Simulation summary

crystal & space group & case & functional & remark & result \\
\hline
nitratine (nitrate of soda) & R$\bar{3}$c & +2.25% shear strain between [0001] and [11-20] & DFT-PBEsol & - & total energy per atom referenced to zero strain 0.308 meV per atom; shearing stress 0.321 GPa \\
ordered Si$_{2.5}$Ge$_{0.5}$N$_4$ & Cc & +2% biaxial strain in the (001) plane & CHGNet 0.3.0 (machine-learned potential) & - & total energy per atom referenced to zero strain 8.550 meV per atom; mean in-plane stress σ$_∥$ (positive = tensile) 6.159 GPa \\
F$_{12}$PdPtRb$_4$ & R$\bar{3}$m & -2.4% biaxial strain in the (0001) plane & PET-OMat-S (machine-learned potential) & - & total energy per atom referenced to zero strain 1.921 meV per atom; mean in-plane stress σ$_∥$ (positive = tensile) -0.715 GPa \\
rutile titanium(IV) oxide & P4$_2$/mnm & +3% biaxial strain in the (110) plane & Buckingham (force field) & - & total energy per atom referenced to zero strain 29.86 meV per atom; mean in-plane stress σ$_∥$ (positive = tensile) 14.70 GPa \\
D022 niobium trialuminide & - & +1.5% biaxial strain in the (001) plane & MACE-MPA-0 (machine-learned potential) & - & total energy per atom referenced to zero strain 8.062 meV per atom; mean in-plane stress σ$_∥$ (positive = tensile) 5.392 GPa \\
ordered In$_{0.5}$Al$_{0.25}$Ga$_{0.25}$N & Cm & +1% biaxial strain in the (100) plane, other dimensions held & PET-OMat-S (machine-learned potential) & - & total energy per atom referenced to zero strain 2.912 meV per atom; mean in-plane stress σ$_∥$ (positive = tensile) 3.387 GPa \\
CoGePtSi & Pmc2$_1$ & -4.5% uniaxial strain along [100] & SevenNet-l3i5 (machine-learned potential) & - & total energy per atom referenced to zero strain 4.935 meV per atom; uniaxial stress (tension positive) -2.304 GPa \\
AgCdHf$_2$ & P4mm & +3% biaxial strain in the (001) plane, other dimensions held & PET-OMAD-S (machine-learned potential) & - & total energy per atom referenced to zero strain 20.88 meV per atom; mean in-plane stress σ$_∥$ (positive = tensile) 5.268 GPa \\
Ag$_2$BaSe$_4$Ti & I222 & -3% biaxial strain in the (010) plane, other dimensions held & DFT-PBEsol & - & total energy per atom referenced to zero strain 14.53 meV per atom; mean in-plane stress σ$_∥$ (positive = tensile) -3.101 GPa \\
C14 Fe$_2$Nb & - & +2% biaxial strain in the (0001) plane & MEAM (force field) & - & total energy per atom referenced to zero strain 8.326 meV per atom; mean in-plane stress σ$_∥$ (positive = tensile) 4.776 GPa \\
Ga$_3$InN$_3$Sb & P3m1 & -1% biaxial strain in the (0001) plane & GFN1-xTB (tight binding) & - & total energy per atom referenced to zero strain 1.759 meV per atom; mean in-plane stress σ$_∥$ (positive = tensile) -2.110 GPa \\
Al2AsSb & R3m & +1.6% biaxial strain in the (0001) plane, other dimensions held & DFT-r2SCAN & doubtful: it includes the strain energy of another functional's geometry & total energy per atom referenced to zero strain 14.41 meV per atom \\
TaNbMoP3 & Amm2 & +2% uniaxial strain along [100], other dimensions held & PET-MAD-S 1.6 (machine-learned potential) & - & total energy per atom referenced to zero strain 7.140 meV per atom; uniaxial stress (tension positive) 7.441 GPa \\
ordered In$_2$S$_{1.5}$Se$_{1.5}$ & R32 & -1.2% biaxial strain in the (10-10) plane & DFT-r2SCAN & - & total energy per atom referenced to zero strain 2.191 meV per atom; mean in-plane stress σ$_∥$ (positive = tensile) -1.215 GPa \\
ordered Hf$_{0.75}$Zr$_{0.25}$O$_2$ & Pmm2 & +0.75% biaxial strain in the (100) plane & PET-OMAD-S+D3(BJ) (machine-learned potential) & - & total energy per atom referenced to zero strain 1.174 meV per atom; mean in-plane stress σ$_∥$ (positive = tensile) 2.276 GPa \\
α-aluminium trifluoride & - & +2.25% shear strain between [1-100] and [11-20] & PET-MAD-S 1.6 (machine-learned potential) & - & total energy per atom referenced to zero strain 1.356 meV per atom; shearing stress 1.798 GPa \\
Ge$_3$Si$_2$Sn & I$\bar{4}$m2 & +3% biaxial strain in the (001) plane & PET-OMat-S (machine-learned potential) & - & total energy per atom referenced to zero strain 12.87 meV per atom; mean in-plane stress σ$_∥$ (positive = tensile) 2.770 GPa \\
lead(II) zirconate & Amm2 & +3% biaxial strain in the (001) plane & DFT-PBEsol & doubtful & total energy per atom referenced to zero strain 20.10 meV per atom \\
Mg$_6$S$_5$Se & P3m1 & -1% biaxial strain in the (10-10) plane & SevenNet-0 (machine-learned potential) & - & total energy per atom referenced to zero strain 1.247 meV per atom; mean in-plane stress σ$_∥$ (positive = tensile) -0.840 GPa \\
MoS$_8$TiW$_2$ & P3m1 & -1.5% uniaxial strain along [11-20] & PBE+D3(BJ) & - & total energy per atom referenced to zero strain 2.679 meV per atom; uniaxial stress (tension positive) -3.205 GPa \\
B2 AuLu & - & -3% biaxial strain in the (111) plane & PET-OMat-S (machine-learned potential) & - & total energy per atom referenced to zero strain 18.67 meV per atom; mean in-plane stress σ$_∥$ (positive = tensile) -4.569 GPa \\
Pb3SnS4 & P4/mmm & +2.4% biaxial strain in the (110) plane & DFT (LDA) & - & total energy per atom referenced to zero strain 13.46 meV per atom; mean in-plane stress σ$_∥$ (positive = tensile) 3.525 GPa \\
WSiGe & P3212 & -0.75% uniaxial strain along [0001] & r2SCAN+D3(BJ)-ATM & - & total energy per atom referenced to zero strain 0.830 meV per atom; uniaxial stress (tension positive) -2.533 GPa \\
Ca$_3$GeS & Imma & -4.5% uniaxial strain along [010] & DFT-r2SCAN & - & total energy per atom referenced to zero strain 9.519 meV per atom; uniaxial stress (tension positive) -2.515 GPa \\
TaTiW$_2$ & P$\bar{3}$m1 & +2% uniaxial strain along [11-20] & PET-OMAD-S (machine-learned potential) & - & total energy per atom referenced to zero strain 2.677 meV per atom; uniaxial stress (tension positive) 2.732 GPa \\
PbSSnTe & R3m & -0.5% biaxial strain in the (0001) plane & MACE-MPA-0 (machine-learned potential) & - & total energy per atom referenced to zero strain 0.243 meV per atom; mean in-plane stress σ$_∥$ (positive = tensile) -0.253 GPa \\
Ba$_2$O$_6$SnTi & P4/mmm & -1.6% biaxial strain in the (100) plane & DFT-PBEsol & - & total energy per atom referenced to zero strain 7.874 meV per atom; mean in-plane stress σ$_∥$ (positive = tensile) -5.841 GPa \\
Co$_3$NiSi$_8$ & R$\bar{3}$m & +3% biaxial strain in the (0001) plane & MACE-MPA-0 (machine-learned potential) & - & total energy per atom referenced to zero strain 24.30 meV per atom; mean in-plane stress σ$_∥$ (positive = tensile) 9.248 GPa \\
AgFSSr & P4/nmm & -2.4% uniaxial strain along [001] & DFT-PBEsol & - & total energy per atom referenced to zero strain 1.914 meV per atom; uniaxial stress (tension positive) -1.271 GPa \\
ordered Cd$_{0.5}$Zn$_{0.5}$S$_{0.5}$Se$_{0.5}$ & Pmc2$_1$ & +1.2% uniaxial strain along [010] & DFT-PBEsol & - & total energy per atom referenced to zero strain 0.579 meV per atom; uniaxial stress (tension positive) 0.754 GPa \\
low kalsilite (AlKO$_4$Si) & - & -1% biaxial strain in the (11-20) plane & PET-OMAD-S (machine-learned potential) & - & total energy per atom referenced to zero strain 1.428 meV per atom; mean in-plane stress σ$_∥$ (positive = tensile) -1.597 GPa \\
AlBiO$_6$Sc$_2$ & R3 & -2% uniaxial strain along [0001] & SevenNet-0 (machine-learned potential) & - & total energy per atom referenced to zero strain 2.279 meV per atom; uniaxial stress (tension positive) -2.994 GPa \\